Calculated properties

Pt<sub>2</sub>CuS<sub>4</sub> [P-1, #2] by hybrid DFT (HSE06) -> computed maximum bandgap in the neighbourhood of the Fermi energy 0.955 eV, computed E<sub>gap</sub> (HOMO-LUMO) 0.955 eV
Pb7SnSe8 [P-1] by hybrid DFT (HSE06) -> computed maximum bandgap in the neighbourhood of the Fermi energy 0.603 eV, computed E<sub>gap</sub> (HOMO-LUMO) 0.603 eV